Compound	Case	Method	Remark	Reaction energy ΔE, separated reactants → separated products, at the most favorable site found [eV]
hydroxylated α-Al2O3(0001), with 15.3 bridging OH per nm²	reaction O-H* + Si2Cl6 → O-Si(SiCl3)Cl2* + HCl (first ligand exchange; SiCl3 = trichlorosilyl), 1.37 nm² cell	r2SCAN+rVV10	not checked against measurements	-0.92